HSE predicts that C16H14I2N2 (P2_1/c) has a calculated smallest direct gap of 3.95 eV, a bandgap calculated with spin–orbit coupling (SOC) of 3.84 eV and a calculated minimum direct band gap with spin-orbit coupling of 3.84 eV. HSE predicts that Y2SnCl8 (C2/m) has a calculated smallest direct gap of 3.68 eV, a bandgap calculated with spin–orbit coupling (SOC) of 3.43 eV and a calculated minimum direct band gap with spin-orbit coupling of 3.65 eV. r²SCAN+rVV10 predicts that Ag2ZnI3Br (Pmn2_1) has a calculated smallest direct gap of 2.52 eV and a bandgap calculated with spin–orbit coupling (SOC) of 2.32 eV. HSE gives NaInP2S7 (C2) a calculated smallest direct gap of 3.01 eV and a bandgap calculated with spin–orbit coupling (SOC) of 3.00 eV. HSE predicts that TlVHCl6 (P1) has a calculated smallest direct gap of 2.41 eV and a bandgap calculated with spin–orbit coupling (SOC) of 2.34 eV. HSE predicts that Ba7Cl2F12 (P-6) has a calculated smallest direct gap of 7.60 eV and a bandgap calculated with spin–orbit coupling (SOC) of 7.56 eV. HSE predicts that BaThWN4 (P2_1/m) has a calculated smallest direct gap of 3.37 eV, a bandgap calculated with spin–orbit coupling (SOC) of 3.38 eV and a calculated minimum direct band gap with spin-orbit coupling of 3.38 eV. HSE gives Na3SnSiO4(BO3) (P2_1/m) a calculated smallest direct gap of 4.90 eV, a bandgap calculated with spin–orbit coupling (SOC) of 4.90 eV and a calculated minimum direct band gap with spin-orbit coupling of 4.90 eV. HSE predicts that C7H16N2O4 (P21) has a calculated smallest direct gap of 6.40 eV and a bandgap calculated with spin–orbit coupling (SOC) of 6.40 eV. HSE predicts that LaNpN3 (Imma) has a calculated smallest direct gap of 1.74 eV. HSE gives MgTcCl6 (C2/m) a calculated smallest direct gap of 2.63 eV. HSE gives K3MnCr2S6 (C2/m) a calculated smallest direct gap of 0.82 eV. r²SCAN+rVV10 predicts that Cs3Na2SnP3 (Cmce) has a calculated smallest direct gap of 1.57 eV and a bandgap calculated with spin–orbit coupling (SOC) of 1.53 eV. r²SCAN predicts that Rb3Fe2H9 (P6_3/mmc) has a calculated smallest direct gap of 0.88 eV. r²SCAN+U+rVV10 gives KCuMoCl6 (C2/c) a calculated smallest direct gap of 0.80 eV. HSE gives Rb2PbPuBr8 (P2/m) a calculated smallest direct gap of 1.11 eV.